DFT results

Calculations on NaLiTaNbO6 [C2] with r²SCAN yield a theoretical band gap of 4.39 eV.

Calculations on the (110) surface of MgAgSb [F-43m] (9.2 Å film) with PBEsol yield a surface energy of 0.71 J/m2.

Calculations on the (010) HfTiSi4 surface [Amm2, no. 38] (7.2-Å-thick slab) with RPBE yield a DOS near E_F (about ±0.2 eV) of 0.661 states/eV per atom.

Calculations on GaAl5 [C2/m, no. 12] with PBEsol yield a shortest nearest-neighbor distance of 2.791 Å.

With PBEsol, we obtain for a slab model of the (001) surface of BaCl2 (≈9 Å thick, Cl → I substitution at the outermost Cl sites) an ionization potential of 6.46 eV.

Calculations on the (11-20) surface of NaNbO2 [P63/mmc] (4.5 Å film) with PBE yield a theoretical band gap of 0.00 eV.

Calculations on a neutral Al monovacancy (VAl) (site 2 of 5) in Al5P4As [R3m, no. 160] (70-atom host supercell) with PBE (remark: doubtful: the moment doesn't fit the electron count, so bands are partly filled on this k-mesh) yield a total magnetization of the cell of 1.211 Bohr magnetons and a largest single-site spin moment (m_max) of 0.286 Bohr magnetons.

Experimentally, bulk GeO2 (hexagonal, quartz type, P3121) has a band gap of 6.6 eV. Calculations on the (0001) hexagonal GeO2 surface (7.7-Å-thick slab) with HSEsol yield a theoretical lowest direct band-gap energy E_dir of 4.232 eV.